Relaxed structures from a DFT study of Cu(P(CH3)3)Cp adsorbed on Al-terminated θ-CuAl2(001) precovered with 2.7 CH3CH(CH2)CH3 per nm²

They can include metastable forms and reference structures, such as a clean host or a free molecule. Learned potentials proposed many of the starting structures, and made any amorphous part.

A slab (Al80C28Cu31H59P), relaxed in rev-vdW-DF2 with the first 60 atoms held:
199
Lattice="13.5152 0 0 0 13.5152 0 0 0 30" pbc="T T F"
Al 2.275 0.068 6
Al 5.474 0.428 6
Al 13.447 2.275 6
Al 3.131 2.635 6
Al 7.681 2.771 6
Al 10.88 3.131 6
Al 5.338 4.978 6
Al 8.537 5.338 6
Al 13.087 5.474 6
Al 2.771 5.834 6
Al 10.744 7.681 6
Al 0.428 8.041 6
Al 4.978 8.177 6
Al 8.177 8.537 6
Al 2.635 10.384 6
Al 5.834 10.744 6
Al 10.384 10.88 6
Al 0.068 11.24 6
Al 8.041 13.087 6
Al 11.24 13.447 6
Cu 0 0 7.218
Cu 9.461 1.352 7.218
Cu 5.406 2.703 7.218
Cu 1.352 4.055 7.218
Cu 10.812 5.406 7.218
Cu 6.758 6.758 7.218
Cu 2.703 8.109 7.218
Cu 12.164 9.461 7.218
Cu 8.109 10.812 7.218
Cu 4.055 12.164 7.218
Al 3.987 0.924 8.435
Al 7.186 1.284 8.435
Al 11.736 1.419 8.435
Al 1.419 1.779 8.435
Al 9.393 3.627 8.435
Al 12.591 3.987 8.435
Al 3.627 4.122 8.435
Al 6.826 4.482 8.435
Al 1.284 6.33 8.435
Al 4.482 6.69 8.435
Al 9.033 6.826 8.435
Al 12.232 7.186 8.435
Al 6.69 9.033 8.435
Al 9.889 9.393 8.435
Al 0.924 9.529 8.435
Al 4.122 9.889 8.435
Al 12.096 11.736 8.435
Al 1.779 12.096 8.435
Al 6.33 12.232 8.435
Al 9.529 12.591 8.435
Cu 0 0 9.653
Cu 9.461 1.352 9.653
Cu 5.406 2.703 9.653
Cu 1.352 4.055 9.653
Cu 10.812 5.406 9.653
Cu 6.758 6.758 9.653
Cu 2.703 8.109 9.653
Cu 12.164 9.461 9.653
Cu 8.109 10.812 9.653
Cu 4.055 12.164 9.653
Al 5.509 0.436 10.764
Al 13.418 2.303 10.778
Al 3.124 2.612 10.833
Al 10.891 3.143 10.786
Al 5.317 5.008 10.767
Al 8.538 5.317 10.845
Al 2.794 5.851 10.762
Al 10.729 7.705 10.789
Al 0.43 8.024 10.838
Al 8.21 8.548 10.762
Al 2.622 10.411 10.794
Al 5.836 10.726 10.84
Al 0.096 11.25 10.767
Al 8.032 13.111 10.784
Al 11.235 13.438 10.848
Al 2.265 0.027 10.884
Al 7.668 2.731 10.901
Al 13.076 5.437 10.904
Al 4.971 8.146 10.887
Al 10.377 10.847 10.891
Cu 0.017 0.018 12.146
Cu 5.408 2.726 12.132
Cu 1.347 4.066 12.135
Cu 6.747 6.771 12.133
Cu 2.73 8.135 12.144
Cu 12.147 9.47 12.138
Cu 8.132 10.83 12.146
Cu 4.054 12.174 12.131
Cu 9.427 1.362 12.172
Cu 10.836 5.421 12.166
Al 3.986 0.956 13.045
Al 11.817 1.709 12.998
Al 1.474 1.8 13.041
Al 3.713 4.437 12.963
Al 6.864 4.51 13.045
Al 9.107 7.115 12.988
Al 0.994 9.812 12.986
Al 6.42 12.521 12.979
Al 9.388 3.661 13.09
Al 1.316 6.361 13.072
Al 12.318 7.212 13.056
Al 6.724 9.057 13.07
Al 4.202 9.917 13.065
Al 12.109 11.764 13.06
Al 9.597 12.608 13.065
Al 7.192 1.586 13.609
Al 12.72 4.237 13.585
Al 4.587 7.015 13.582
Al 9.971 9.684 13.585
Al 1.876 12.371 13.554
H 2.282 8.298 15.328
H 4.767 2.941 15.37
H 1.033 2.457 15.484
H 10.208 5.825 15.508
C 2.216 12.475 15.543
H 4.917 0.355 15.592
C 7.396 1.763 15.622
C 12.855 4.655 15.565
C 4.837 7.082 15.585
H 7.475 9.466 15.556
C 10.332 9.725 15.581
H 8.374 11.827 15.562
H 3.241 12.064 15.635
H 12.965 12.587 15.635
H 1.482 4.952 15.692
H 12.541 5.71 15.677
H 5.931 7.109 15.747
H 11.239 10.34 15.73
H 8.047 2.636 15.814
H 7.623 5.131 15.817
H 10.637 8.679 15.783
H 2.282 0.011 15.879
H 8.001 0.869 15.869
H 4.508 6.082 15.937
H 1.08 10.7 16.036
H 10.132 1.268 16.132
H 12.068 4.07 16.08
H 4.477 9.151 16.104
C 5.281 3.021 16.344
C 0.68 4.467 16.291
C 2.633 8.06 16.346
H 5.845 3.966 16.351
C 9.638 5.894 16.433
H 11.756 1.918 16.455
C 1.055 2.993 16.451
C 4.155 8.147 16.455
C 7.998 9.279 16.517
C 8.904 11.616 16.51
C 1.273 11.702 16.473
H 9.802 12.252 16.544
C 5.389 0.519 16.578
C 6.194 1.818 16.584
C 8.272 5.513 16.602
H 2.302 7.036 16.582
H 8.22 8.204 16.581
C 9.261 10.134 16.605
C 13.449 12.422 16.615
H 6.024 13.156 16.78
C 10.913 1.37 16.898
H 2.066 2.872 16.87
H 2.13 8.745 17.046
H 0.346 2.478 17.121
H 4.505 3.09 17.125
H 0.09 13.416 17.069
H 11.255 0.372 17.208
H 12.747 11.857 17.25
H 4.579 0.54 17.325
H 7.287 9.538 17.318
H 8.234 11.92 17.332
H 6.601 1.945 17.608
H 0.435 6.221 17.577
H 9.692 9.963 17.614
C 0.652 5.146 17.668
C 10.123 6.365 17.69
H 2.874 10.977 17.775
Cu 9.516 4.237 17.88
H 11.128 6.729 17.891
C 4.579 8.002 17.923
C 1.907 11.498 17.854
C 7.911 5.746 17.962
H 5.673 8.031 18.031
H 1.613 5.035 18.198
P 10.247 2.304 18.327
H 13.375 4.705 18.294
H 4.231 7.033 18.321
H 2.093 12.473 18.336
H 8.26 0.899 18.372
H 6.931 5.577 18.401
H 4.144 8.797 18.55
H 1.253 10.91 18.52
C 9.056 6.275 18.633
C 9.087 1.089 19.068
H 12.481 2.832 19.15
H 9.603 0.14 19.282
C 11.644 2.225 19.519
H 11.982 1.187 19.658
H 9.103 6.569 19.678
H 8.671 1.499 19.999
H 11.322 2.636 20.485

A slab (Al80C28Cu31H59P), relaxed in rev-vdW-DF2 with the first 60 atoms held:
199
Lattice="13.5152 0 0 0 13.5152 0 0 0 30" pbc="T T F"
Al 2.275 0.068 6
Al 5.474 0.428 6
Al 13.447 2.275 6
Al 3.131 2.635 6
Al 7.681 2.771 6
Al 10.88 3.131 6
Al 5.338 4.978 6
Al 8.537 5.338 6
Al 13.087 5.474 6
Al 2.771 5.834 6
Al 10.744 7.681 6
Al 0.428 8.041 6
Al 4.978 8.177 6
Al 8.177 8.537 6
Al 2.635 10.384 6
Al 5.834 10.744 6
Al 10.384 10.88 6
Al 0.068 11.24 6
Al 8.041 13.087 6
Al 11.24 13.447 6
Cu 0 0 7.218
Cu 9.461 1.352 7.218
Cu 5.406 2.703 7.218
Cu 1.352 4.055 7.218
Cu 10.812 5.406 7.218
Cu 6.758 6.758 7.218
Cu 2.703 8.109 7.218
Cu 12.164 9.461 7.218
Cu 8.109 10.812 7.218
Cu 4.055 12.164 7.218
Al 3.987 0.924 8.435
Al 7.186 1.284 8.435
Al 11.736 1.42 8.435
Al 1.42 1.779 8.435
Al 9.393 3.627 8.435
Al 12.592 3.987 8.435
Al 3.627 4.122 8.435
Al 6.826 4.482 8.435
Al 1.284 6.33 8.435
Al 4.482 6.69 8.435
Al 9.033 6.826 8.435
Al 12.232 7.186 8.435
Al 6.69 9.033 8.435
Al 9.888 9.393 8.435
Al 0.924 9.529 8.435
Al 4.122 9.888 8.435
Al 12.096 11.736 8.435
Al 1.779 12.096 8.435
Al 6.33 12.232 8.435
Al 9.529 12.592 8.435
Cu 0 0 9.653
Cu 9.461 1.352 9.653
Cu 5.406 2.703 9.653
Cu 1.352 4.055 9.653
Cu 10.812 5.406 9.653
Cu 6.758 6.758 9.653
Cu 2.703 8.109 9.653
Cu 12.164 9.461 9.653
Cu 8.109 10.812 9.653
Cu 4.055 12.164 9.653
Al 5.509 0.436 10.765
Al 13.419 2.303 10.778
Al 3.125 2.612 10.834
Al 10.892 3.143 10.786
Al 5.317 5.008 10.768
Al 8.537 5.317 10.845
Al 2.795 5.851 10.762
Al 10.73 7.706 10.79
Al 0.431 8.024 10.838
Al 8.21 8.548 10.762
Al 2.623 10.411 10.794
Al 5.837 10.726 10.84
Al 0.097 11.25 10.767
Al 8.033 13.111 10.784
Al 11.236 13.438 10.848
Al 2.266 0.027 10.884
Al 7.669 2.73 10.902
Al 13.076 5.437 10.903
Al 4.972 8.146 10.887
Al 10.378 10.848 10.89
Cu 0.018 0.019 12.146
Cu 5.409 2.726 12.133
Cu 1.347 4.066 12.136
Cu 6.747 6.771 12.132
Cu 2.731 8.135 12.145
Cu 12.149 9.471 12.137
Cu 8.134 10.83 12.146
Cu 4.055 12.174 12.131
Cu 9.428 1.362 12.171
Cu 10.836 5.422 12.166
Al 3.987 0.955 13.045
Al 11.817 1.708 12.999
Al 1.475 1.801 13.041
Al 3.713 4.437 12.964
Al 6.865 4.51 13.046
Al 9.106 7.115 12.986
Al 0.996 9.812 12.986
Al 6.421 12.519 12.979
Al 9.389 3.661 13.089
Al 1.318 6.361 13.072
Al 12.32 7.213 13.055
Al 6.725 9.057 13.07
Al 4.204 9.917 13.066
Al 12.111 11.764 13.06
Al 9.598 12.608 13.065
Al 7.195 1.583 13.608
Al 12.717 4.238 13.583
Al 4.588 7.014 13.583
Al 9.975 9.685 13.583
Al 1.876 12.373 13.554
H 2.275 8.269 15.333
H 4.765 2.913 15.372
H 1.023 2.461 15.488
H 10.19 5.832 15.503
C 2.218 12.477 15.542
H 4.938 0.329 15.596
C 7.403 1.761 15.621
C 12.847 4.659 15.562
C 4.847 7.093 15.584
H 7.484 9.504 15.56
C 10.343 9.716 15.578
H 8.42 11.851 15.575
H 3.245 12.07 15.633
H 12.967 12.582 15.642
H 1.474 4.958 15.69
H 12.53 5.713 15.672
H 5.941 7.134 15.739
H 11.261 10.316 15.723
H 8.047 2.64 15.812
H 7.606 5.133 15.819
H 10.632 8.665 15.776
H 2.279 0.013 15.879
H 8.017 0.872 15.866
H 4.533 6.091 15.942
H 1.088 10.697 16.032
H 12.061 4.073 16.077
H 4.463 9.16 16.091
H 10.141 1.26 16.167
C 5.277 2.997 16.348
C 0.672 4.474 16.29
H 5.832 3.948 16.356
C 9.621 5.904 16.429
C 2.634 8.045 16.351
H 11.759 1.927 16.483
C 1.049 3.001 16.454
C 4.156 8.153 16.451
C 8.006 9.307 16.52
C 8.954 11.628 16.519
C 1.28 11.698 16.472
H 9.863 12.246 16.547
C 5.411 0.497 16.581
C 6.203 1.803 16.586
C 8.256 5.521 16.601
H 2.319 7.019 16.599
H 8.209 8.228 16.584
C 9.284 10.139 16.608
C 13.454 12.413 16.62
H 6.055 13.14 16.781
C 10.92 1.379 16.933
H 2.062 2.881 16.87
H 2.126 8.73 17.047
H 0.343 2.488 17.128
H 4.501 3.056 17.129
H 0.092 13.405 17.078
H 11.27 0.389 17.258
H 4.602 0.509 17.33
H 7.301 9.577 17.323
H 12.754 11.843 17.253
H 8.295 11.942 17.346
H 6.612 1.935 17.609
H 0.426 6.232 17.569
H 9.715 9.957 17.614
C 0.643 5.157 17.664
C 10.106 6.383 17.682
H 2.886 10.972 17.767
Cu 9.507 4.253 17.88
H 11.11 6.753 17.881
C 4.59 8.024 17.918
C 1.918 11.49 17.851
C 7.896 5.759 17.96
H 5.684 8.068 18.02
H 1.603 5.047 18.197
P 10.245 2.328 18.348
H 13.364 4.719 18.291
H 4.256 7.054 18.324
H 2.102 12.464 18.336
H 8.266 0.913 18.4
H 6.917 5.589 18.401
H 4.148 8.819 18.541
H 1.267 10.897 18.515
C 9.041 6.294 18.627
C 9.088 1.116 19.099
H 12.476 2.873 19.169
H 9.608 0.173 19.327
C 11.639 2.269 19.544
H 11.979 1.234 19.699
H 9.088 6.592 19.672
H 8.666 1.535 20.022
H 11.313 2.694 20.504

A slab (Al80C28Cu31H59P), relaxed in rev-vdW-DF2 with the first 60 atoms held:
199
Lattice="13.5152 0 0 0 13.5152 0 0 0 30" pbc="T T F"
Al 2.275 0.068 6
Al 5.474 0.428 6
Al 13.447 2.275 6
Al 3.131 2.635 6
Al 7.681 2.771 6
Al 10.88 3.131 6
Al 5.338 4.978 6
Al 8.537 5.338 6
Al 13.087 5.474 6
Al 2.771 5.834 6
Al 10.744 7.681 6
Al 0.428 8.041 6
Al 4.978 8.177 6
Al 8.177 8.537 6
Al 2.635 10.384 6
Al 5.834 10.744 6
Al 10.384 10.88 6
Al 0.068 11.24 6
Al 8.041 13.087 6
Al 11.24 13.447 6
Cu 0 0 7.218
Cu 9.461 1.352 7.218
Cu 5.406 2.703 7.218
Cu 1.352 4.055 7.218
Cu 10.812 5.406 7.218
Cu 6.758 6.758 7.218
Cu 2.703 8.109 7.218
Cu 12.164 9.461 7.218
Cu 8.109 10.812 7.218
Cu 4.055 12.164 7.218
Al 3.987 0.924 8.435
Al 7.186 1.284 8.435
Al 11.736 1.419 8.435
Al 1.419 1.779 8.435
Al 9.393 3.627 8.435
Al 12.591 3.987 8.435
Al 3.627 4.122 8.435
Al 6.826 4.482 8.435
Al 1.284 6.33 8.435
Al 4.482 6.69 8.435
Al 9.033 6.826 8.435
Al 12.232 7.186 8.435
Al 6.69 9.033 8.435
Al 9.889 9.393 8.435
Al 0.924 9.529 8.435
Al 4.122 9.889 8.435
Al 12.096 11.736 8.435
Al 1.779 12.096 8.435
Al 6.33 12.232 8.435
Al 9.529 12.591 8.435
Cu 0 0 9.653
Cu 9.461 1.352 9.653
Cu 5.406 2.703 9.653
Cu 1.352 4.055 9.653
Cu 10.812 5.406 9.653
Cu 6.758 6.758 9.653
Cu 2.703 8.109 9.653
Cu 12.164 9.461 9.653
Cu 8.109 10.812 9.653
Cu 4.055 12.164 9.653
Al 8.535 5.257 10.718
Al 4.998 8.253 10.74
Al 5.492 0.39 10.797
Al 13.421 2.273 10.79
Al 3.107 2.556 10.761
Al 7.694 2.716 10.841
Al 10.906 3.118 10.796
Al 5.274 4.993 10.777
Al 2.719 5.859 10.826
Al 10.756 7.676 10.809
Al 8.146 8.537 10.831
Al 2.625 10.392 10.801
Al 0.076 11.232 10.763
Al 8.044 13.061 10.801
Al 13.112 5.503 10.884
Al 0.415 8.017 10.89
Al 5.83 10.788 10.858
Al 10.393 10.936 10.857
Al 2.276 13.502 10.886
Al 11.261 13.433 10.977
Cu 5.449 2.677 12.127
Cu 1.352 4.093 12.122
Cu 10.894 5.425 12.13
Cu 6.74 6.756 12.072
Cu 2.661 8.109 12.142
Cu 12.158 9.414 12.142
Cu 0.047 13.51 12.093
Cu 9.487 1.31 12.163
Cu 7.995 10.75 12.162
Cu 4.022 12.135 12.206
Al 3.928 0.958 13.05
Al 7.043 0.994 13.019
Al 1.432 1.819 13.044
Al 12.557 3.796 13.047
Al 3.698 4.109 13.006
Al 6.989 4.45 12.956
Al 4.53 6.688 13.019
Al 8.988 6.75 12.963
Al 9.784 9.303 12.965
Al 1.038 9.807 12.989
Al 4.329 9.766 12.984
Al 9.507 3.647 13.116
Al 12.428 11.617 13.233
Al 9.178 12.601 13.261
Al 11.745 1.299 13.379
Al 1.885 6.133 13.486
Al 11.633 7.375 13.548
Al 6.848 8.807 13.577
Al 6.172 11.889 13.569
Al 1.83 12.463 13.623
Cu 8.914 1.706 14.587
C 11.581 12.259 14.941
C 11.854 0.251 15.139
C 10.042 12.189 15.063
C 1.421 6.186 15.425
H 9.653 11.212 15.393
H 12.859 0.479 15.505
H 5.111 0.697 15.49
H 0.367 6.497 15.467
H 8.033 7.552 15.479
C 7.197 8.278 15.522
H 1.379 4.02 15.573
C 11.463 7.369 15.567
H 4.403 8.866 15.603
H 0.177 9.06 15.643
H 11.222 9.514 15.612
C 6.397 11.637 15.562
C 1.734 12.326 15.646
H 6.591 4.611 15.675
H 10.414 7.036 15.674
H 6.252 10.566 15.746
H 7.476 11.812 15.727
H 1.247 1.601 15.788
H 9.332 5.109 15.807
H 5.727 6.721 15.765
H 2.295 11.382 15.809
H 12.027 11.696 15.793
H 3.768 4.814 15.861
H 1.99 7.014 15.889
H 0.681 12.058 15.864
C 10.753 0.702 16.011
C 9.707 13.33 15.966
H 12.068 6.595 16.068
H 7.606 9.141 16.082
H 5.843 3.071 16.166
C 1.612 4.884 16.228
H 6.681 0.73 16.289
C 6.062 7.617 16.331
C 11.621 8.722 16.279
H 3.231 0.166 16.373
C 5.639 0.394 16.413
P 8.272 3 16.385
C 6.622 3.801 16.419
H 8.783 13.391 16.542
H 10.81 1.606 16.62
C 4.825 8.495 16.552
C 13.086 9.054 16.566
H 4.55 12.065 16.555
C 5.599 12.4 16.622
H 10.453 4.051 16.693
C 9.415 4.412 16.654
C 3.059 4.733 16.702
C 2.224 13.359 16.673
C 1.376 1.111 16.769
H 13.188 10.044 17.036
H 13.117 4.836 17.089
H 4.034 7.929 17.069
H 0.376 0.895 17.181
H 3.226 3.762 17.195
H 0.011 8.307 17.247
H 5.067 9.371 17.175
H 5.185 0.943 17.255
H 1.857 1.842 17.438
H 6.419 4.231 17.411
C 0.652 4.821 17.423
H 3.311 5.529 17.424
H 9.734 8.584 17.377
H 9.181 4.947 17.588
H 7.47 6.504 17.586
C 10.801 8.77 17.575
C 6.584 7.146 17.696
H 0.804 3.906 18.017
C 6.112 12.064 18.032
H 7.568 1.435 18.147
C 8.329 2.219 18.057
H 0.804 5.688 18.088
H 10.892 9.753 18.067
H 2.948 11.824 18.066
H 7.161 12.386 18.148
C 2.316 12.724 18.069
H 9.315 1.771 18.239
H 6.084 10.981 18.224
H 5.815 6.59 18.258
H 6.882 8.017 18.304
H 11.155 8.002 18.284
H 1.312 12.424 18.413
H 8.139 2.987 18.822
H 5.513 12.564 18.811
H 2.728 13.431 18.809

A slab (Al80C28Cu31H59P), relaxed in rev-vdW-DF2 with the first 60 atoms held:
199
Lattice="13.5152 0 0 0 13.5152 0 0 0 32.5" pbc="T T F"
Al 2.275 0.068 6
Al 5.474 0.428 6
Al 13.447 2.275 6
Al 3.131 2.635 6
Al 7.681 2.771 6
Al 10.88 3.131 6
Al 5.338 4.978 6
Al 8.537 5.338 6
Al 13.087 5.474 6
Al 2.771 5.834 6
Al 10.744 7.681 6
Al 0.428 8.041 6
Al 4.978 8.177 6
Al 8.177 8.537 6
Al 2.635 10.384 6
Al 5.834 10.744 6
Al 10.384 10.88 6
Al 0.068 11.24 6
Al 8.041 13.087 6
Al 11.24 13.447 6
Cu 0 0 7.218
Cu 9.461 1.352 7.218
Cu 5.406 2.703 7.218
Cu 1.352 4.055 7.218
Cu 10.812 5.406 7.218
Cu 6.758 6.758 7.218
Cu 2.703 8.109 7.218
Cu 12.164 9.461 7.218
Cu 8.109 10.812 7.218
Cu 4.055 12.164 7.218
Al 3.987 0.924 8.435
Al 7.186 1.284 8.435
Al 11.736 1.419 8.435
Al 1.419 1.779 8.435
Al 9.393 3.627 8.435
Al 12.591 3.987 8.435
Al 3.627 4.122 8.435
Al 6.826 4.482 8.435
Al 1.284 6.33 8.435
Al 4.482 6.69 8.435
Al 9.033 6.826 8.435
Al 12.232 7.186 8.435
Al 6.69 9.033 8.435
Al 9.889 9.393 8.435
Al 0.924 9.529 8.435
Al 4.122 9.889 8.435
Al 12.096 11.736 8.435
Al 1.779 12.096 8.435
Al 6.33 12.232 8.435
Al 9.529 12.591 8.435
Cu 0 0 9.653
Cu 9.461 1.352 9.653
Cu 5.406 2.703 9.653
Cu 1.352 4.055 9.653
Cu 10.812 5.406 9.653
Cu 6.758 6.758 9.653
Cu 2.703 8.109 9.653
Cu 12.164 9.461 9.653
Cu 8.109 10.812 9.653
Cu 4.055 12.164 9.653
Al 5.505 0.437 10.77
Al 13.43 2.302 10.773
Al 3.125 2.614 10.838
Al 10.906 3.14 10.769
Al 5.331 5.002 10.776
Al 8.535 5.315 10.838
Al 2.806 5.849 10.768
Al 10.73 7.705 10.78
Al 0.426 8.025 10.841
Al 8.207 8.547 10.773
Al 2.618 10.413 10.79
Al 5.836 10.732 10.849
Al 0.095 11.25 10.765
Al 8.032 13.11 10.782
Al 11.234 13.427 10.843
Al 2.262 0.031 10.894
Al 7.673 2.728 10.902
Al 13.081 5.441 10.897
Al 4.971 8.146 10.883
Al 10.371 10.842 10.898
Cu 0.014 0.013 12.136
Cu 9.453 1.361 12.148
Cu 5.432 2.711 12.15
Cu 1.359 4.077 12.139
Cu 10.843 5.411 12.145
Cu 6.749 6.768 12.143
Cu 2.721 8.137 12.143
Cu 12.148 9.469 12.133
Cu 4.046 12.186 12.149
Cu 8.129 10.822 12.153
Al 11.823 1.714 12.98
Al 3.734 4.422 12.962
Al 9.126 7.101 12.975
Al 0.988 9.823 12.989
Al 6.424 12.539 12.98
Al 3.962 0.976 13.053
Al 1.439 1.813 13.067
Al 9.403 3.66 13.068
Al 6.883 4.506 13.066
Al 1.301 6.375 13.069
Al 12.289 7.21 13.061
Al 6.7 9.059 13.071
Al 4.188 9.923 13.06
Al 12.104 11.761 13.061
Al 9.587 12.61 13.072
Al 7.281 1.571 13.604
Al 12.734 4.247 13.574
Al 4.573 7.032 13.579
Al 9.98 9.661 13.585
Al 1.863 12.38 13.577
H 13.028 0.084 15.267
H 2.682 8.939 15.342
H 5.288 3.297 15.54
H 1.763 3.476 15.511
H 7.752 10.994 15.47
H 4.956 0.738 15.592
C 7.648 1.699 15.599
C 12.736 4.615 15.563
H 0.989 5.866 15.609
C 4.683 6.96 15.595
H 7.799 8.417 15.626
C 10.345 9.797 15.575
C 2.073 12.561 15.58
H 8.389 2.506 15.748
H 11.922 5.35 15.713
H 10.976 10.69 15.742
H 2.49 0.039 15.83
H 8.19 0.753 15.797
H 5.71 6.595 15.795
H 11.004 8.925 15.766
H 2.865 11.827 15.831
H 4.013 6.121 15.876
H 12.39 3.682 16.051
H 0.345 11.366 16.115
H 5.029 9.004 16.207
C 0.5 5.102 16.26
C 13.329 13.443 16.316
C 2.919 8.611 16.369
C 8.286 11.021 16.438
C 5.815 3.214 16.508
C 1.506 3.969 16.465
C 4.375 8.159 16.502
H 8.869 11.957 16.478
C 0.832 12.307 16.45
C 5.501 0.716 16.555
C 6.515 1.858 16.627
H 6.534 4.047 16.571
H 2.234 7.781 16.61
C 8.374 8.51 16.568
C 9.194 9.8 16.596
H 5.987 13.246 16.633
H 0.249 0.877 16.676
H 9.017 7.618 16.651
H 2.444 4.335 16.913
H 12.416 13.242 16.898
H 2.691 9.446 17.049
H 1.086 3.201 17.137
H 7.532 11.061 17.241
H 5.065 3.352 17.304
H 4.746 0.795 17.354
H 13.042 6.664 17.438
H 7.65 8.491 17.397
H 6.977 1.817 17.635
C 0.185 5.794 17.591
H 9.652 9.866 17.6
C 1.218 12.132 17.925
C 4.676 7.817 17.969
H 1.102 6.141 18.095
H 5.71 7.465 18.095
H 1.931 11.305 18.059
H 13.184 5.093 18.268
H 4.006 7.011 18.315
H 1.697 13.052 18.303
H 4.525 8.689 18.626
H 0.335 11.929 18.554
H 11.261 12.644 18.69
C 10.746 11.85 19.224
H 12.295 10.225 19.339
H 8.702 12.718 19.547
C 11.292 10.577 19.57
C 9.395 11.891 19.681
C 10.276 9.832 20.241
C 9.104 10.643 20.309
H 10.371 8.815 20.614
H 8.149 10.351 20.74
Cu 10.73 11.644 21.402
H 12.495 0.977 22.518
H 10.807 1.278 22.987
H 0.25 11.912 23.158
P 11.392 12.444 23.228
C 11.723 0.736 23.26
C 12.963 11.764 23.894
H 12.848 10.685 24.06
H 12.059 1.065 24.256
H 9.304 12.733 24.441
C 10.263 12.247 24.665
H 10.072 11.178 24.832
H 13.242 12.252 24.841
H 10.692 12.688 25.578
